Computed values

Q: What does PBE give for a (100)-oriented MgW surface (Cmmm) (8.4 Å film)?
A: The electronic density of states near the Fermi level (within about 0.2 eV) is 0.845 states/eV per atom.

Q: What does LDA give for Zr2SnGeO8 (Immm)?
A: The cell volume per atom is 11.6 Å³ per atom.

Q: What does PBEsol give for InGaSb2 (P3m1)?
A: The bulk modulus B is 46 GPa.

Q: What does PBEsol give for ScGaO3 (C2/m)?
A: The closest atom–atom distance is 1.837 Å.

Q: What does PBEsol give for the (110) surface of Ge2N2O (Cmc21) (14.8 Å film)?
A: The ionization energy is 6.64 eV.

Task: estimate the rVV10 result for a 2D sheet of Nb2W2MoS10 (Cm) (1 layer).
Answer: formation energy from the elements -0.93 eV per atom

When CsICl2 (R-3m) is measured, a = 6.33, c = 12.21 Å (F5_1) and the density is 3.86 g/cm³.
Task: estimate the LDA result for CsICl2 (R-3m).
Answer: length of lattice vector a 6.016 Å, lattice parameter c 12.02 Å, calculated density 4.372 g/cm^3, average distance from each atom to its closest neighbor 2.766 Å and closest atom–atom distance 2.527 Å

Task: estimate the r2SCAN result for a (001)-oriented CoB surface (Pnma) (7.8 Å film).
Answer: work function 5.17 eV

Q: What does optB86b-vdW give for Ag replacing Hg (Ag_Hg) in HgZn2SeTe2 (Cm) (under +4.5% of biaxial strain in the (10-10) plane (on the ordered crystal's own axes), 1 in 4) (remark: doubtful: it includes the strain energy of another functional's geometry)?
A: The ΔE_sub is 0.57 eV.

Q: What does HSE06@PBE give for Al4P3Sb (Cm)?
A: The computed VBM–CBM gap is 0.69 eV.

Q: What does EAM (force field) give for Fe4Ni (I4/mmm)?
A: The VRH shear modulus G is 74.30 GPa, the isotropic Young's modulus in the Voigt–Reuss–Hill (VRH) scheme is 198.5 GPa, the elastic constant C11 is 238.9 GPa, the elastic constant C12 is 172.9 GPa, the elastic constant C13 is 191.6 GPa and the elastic constant C33 is 223.7 GPa.

Task: estimate the MACE-MPA-0 (machine-learned potential) result for Cl replacing Te (Cl_Te) in Mn3Se2Te (P-3m1) (1 in 6).
Answer: ΔE_sub -0.63 eV

Task: estimate the PBE+D3(BJ) result for a 2D sheet of ZrPCl (P3m1) (1 layer) (remark: doubtful).
Answer: ionization energy 5.80 eV

Q: What does SevenNet-l3i5 (machine-learned potential) give for Ni3Ag3Sn2 (P-4m2) (remark: doubtful: it relaxed to a cell whose proportions differ from the given one's by over 8%)?
A: The bulk modulus B is 121 GPa.

Task: estimate the SevenNet-0 (machine-learned potential) result for SnSi7C6Ge2 (Pm).
Answer: formation energy from the elements 0.12 eV per atom

Q: What does PBE give for a (101)-oriented L10 NiFe surface (12.3 Å film)?
A: The magnetic moment per atom is 1.66 μB/atom.

Task: estimate the MACE-MPA-0 (machine-learned potential) result for GeCO4 (P1).
Answer: formation energy from the elements -1.37 eV per atom

Q: What does RPBE give for MgGeN2 (P3m1) (remark: doubtful: it includes the strain energy of another functional's geometry)?
A: The formation energy from the elements is -0.29 eV per atom.

Task: estimate the r2SCAN result for a (110)-oriented TiTaSi4 surface (F222) (6.2 Å film).
Answer: work function 4.23 eV

Q: What does PET-OMAD-S (machine-learned potential) give for a (010)-oriented Pb4SnS3Te2 surface (I4mm) (12.5 Å film)?
A: The surface energy σ is 0.15 J/m2.

Task: estimate the HSE06 result for a neutral Nb-site vacancy (V_Nb) in NbN (I4_1md) (36-atom cell) (remark: doubtful: the moment doesn't fit the electron count, so bands are partly filled on this k-mesh).
Answer: computed energy gap between occupied and unoccupied states 0.000 eV, total magnetization of the cell 1.25 μ_B and largest atomic spin magnetic moment 0.147 μ_B

Task: estimate the PET-MAD-S 1.6 (machine-learned potential) result for Ti3CN2 (P-3m1).
Answer: formation energy from the elements -1.71 eV per atom

Task: estimate the HSE06@PBE result for a (010)-oriented Li2HfO3 surface (C2/c) (13.4 Å film).
Answer: ionization energy 6.65 eV

Task: estimate the PBEsol result for the (10-10) surface of Hf2CO (R-3m) (5.6 Å film).
Answer: work function 4.07 eV

Task: estimate the WC result for a (11-20)-oriented CaBaS2 surface (R-3m) (8.5 Å film).
Answer: ionization energy 4.15 eV

Q: What does PBE give for a sheet of In6Te2SSe3 (remark: doubtful)?
A: The electron affinity (EA) is 4.30 eV.

Task: estimate the MS2 result for a neutral Sb-site vacancy (V_Sb) (site 3 of 4) in Sb4SSe3Te2 (P1) (30-atom cell, from the pure elements) (remark: doubtful: it includes the strain energy of another functional's geometry).
Answer: ΔEf 1.56 eV

Q: What does PBE give for Au replacing Pb (Au_Pb) in Pb2ZrTiO6 (I4mm) (1 in 8)?
A: The total magnetization of the cell is 1 μ_B and the largest atomic spin magnetic moment is 0.338 μ_B.

Q: What does PBE+D3(BJ) give for the (11-20) surface of Mg2ZnSTe2 (P3m1) (6.5 Å film) (remark: doubtful: it includes the strain energy of another functional's geometry)?
A: The surface energy σ is 0.44 J/m2.

Task: estimate the HSE06 result for SnSiS2Se2 (C2).
Answer: computed largest energy gap near the Fermi level 2.606 eV and computed energy gap between occupied and unoccupied states 2.606 eV

Q: What does PBEsol give for a neutral Bi-site vacancy (V_Bi) in BiTaN2S (P-6m2) (30-atom cell)?
A: The electronic density of states near the Fermi level (within about 0.4 eV) is 0.343 states/eV per atom.

Task: estimate the r2SCAN result for Ge3Si (R3m).
Answer: cell volume per atom 22.1 Å³ per atom